DFT results

Task: estimate the r2SCAN result for BiO7Ti8 (space group Cmmm) (remark: has imaginary modes; may be too low, without LO-TO splitting).
Answer: frequency of the highest phonon mode 568 cm^-1

Task: estimate the r2SCAN+U result for gillespite-type BaCrO10Si4.
Answer: frequency of the highest phonon mode 1282 cm^-1, centroid of the phonon DOS 488 cm^-1, Debye temperature ΘD based on the mean phonon frequency ⟨ω⟩ 937 K, largest phonon DOS gap 203 cm^-1, phonon zero-point energy EZP 90.8 meV/atom and isochoric specific heat capacity (298 K) 0.564 J/(g K)